DFT results

1. carbon atom adsorbed on the Si/Ti termination of TiSi(210), axes b < c < a, 1.0 C atoms/nm², most stable site: BEEF-vdW on rescaled rev-vdW-DF2 geometries (remark: the same calculation in rev-vdW-DF2 missed its lab check on pure metals) adsorption energy (C taken from gaseous CH4 minus 2 H2, negative if exothermic) 2.34 eV